| crystal | symmetry | case | functional | remark | result | experiment |
|---|---|---|---|---|---|---|
| CaAlIn | No. 74 | 1/1 superlattice | PET-OMat-S (machine-learned potential) | - | E$_f$ -0.33 eV/atom | - |
| TaWCN | No. 156 | 1/1 superlattice | PET-OMat-S (machine-learned potential) | - | atomic volume 13.1 Å3/atom | - |
| Ce2TeI2 | - | sheet | PBE+D3(BJ) | - | average DOS within approximately ±0.2 eV of the Fermi level 2.595 states/eV per atom; spin polarization near the Fermi level 81.08 %; highest spin magnetic moment among all atomic sites 1.036 Bohr magnetons | - |
| NbTe4 | P4/mcc | - | HSE06 | - | calculated band-gap energy 0.00 eV | band gap 0 eV (metallic, no gap) |
| Fe$_4$PdPtNi$_2$ | No. 123 | 2/2 superlattice | PBEsol | - | atomic volume 12.1 Å3/atom | - |
| CoCuAl$_2$ | No. 123 | - | PET-OMat-S (machine-learned potential) | - | atomic volume 12.4 Å3/atom | - |
| GeSe | - | sheet, two layers, parallel, Ge over Ge | PBE+SOC | doubtful | VBM depth below vacuum 5.46 eV | - |
| InS | - | sheet, two layers, turned 180°, S over a hollow | PBE+D3(BJ) | - | EA 4.70 eV | - |
| FeCoPt$_3$PdNi$_2$ | No. 25 | 1/1 superlattice | SevenNet-0 (machine-learned potential) | - | bulk modulus B 193 GPa | - |
| MoTe2 | - | sheet, two layers, turned 180°, Te over a hollow | PBE | - | calculated direct gap E$_g$,dir 1.079 eV | - |
| InGa$_3$As$_2$P$_2$ | No. 6 | 2/2 superlattice | PET-OMAD-S (machine-learned potential) | - | atomic volume 22.7 Å3/atom | - |
| TiRuPtCu | No. 47 | - | PBEsol | - | calculated band-gap energy 0.00 eV | - |
| HfSSe | - | ultrathin sheet, parallel-stacked bilayer, S on top of Se | rSCAN | doubtful | EA 5.20 eV | - |
| CoPdSbAs | No. 25 | - | r2SCAN | - | atomic volume 17.0 Å3/atom | - |
| wurtzite aluminium phosphide | No. 186 | - | PBEsol | - | hole conductivity effective mass (directional harmonic mean) 0.436 m_e | - |
| SrPd$_2$Ge$_2$ | No. 139 | - | r2SCAN | - | atomic volume 19.9 Å3/atom | - |